DFT results

r²SCAN+rVV10 predicts that Ba2MnHfSe5 (Cmc2_1, no. 36) has a highest lattice vibrational frequency of 271 cm^-1, a highest zone-centre LO frequency of 271 cm^-1, a centroid of the phonon DOS of 124 cm^-1, a Debye temperature Θ_D based on the mean phonon frequency ⟨ω⟩ of 238 K, a largest phonon band gap of 15 cm^-1 and an E_ZPE of 23.1 meV/atom.
r²SCAN+U predicts that ilmenite-type nickel titanate has a highest lattice vibrational frequency of 767 cm^-1, a highest zone-centre LO frequency of 762 cm^-1, a centroid of the phonon DOS of 379 cm^-1, a Debye temperature Θ_D based on the mean phonon frequency ⟨ω⟩ of 726 K, a largest phonon band gap of 0 cm^-1 and an E_ZPE of 70.4 meV/atom.
r²SCAN gives La2WN4 (Fddd, no. 70) a highest lattice vibrational frequency of 913 cm^-1, a centroid of the phonon DOS of 336 cm^-1, a Debye temperature Θ_D based on the mean phonon frequency ⟨ω⟩ of 644 K, a largest phonon band gap of 153 cm^-1, an E_ZPE of 62.4 meV/atom and a gravimetric heat capacity at constant volume (298 K) of 0.263 J/g·K.
r²SCAN predicts that Al2SiS (I-42d, no. 122) has a highest lattice vibrational frequency of 501 cm^-1, a highest zone-centre LO frequency of 501 cm^-1, a centroid of the phonon DOS of 277 cm^-1, a Debye temperature Θ_D based on the mean phonon frequency ⟨ω⟩ of 532 K, a largest phonon band gap of 12 cm^-1 and an E_ZPE of 51.5 meV/atom.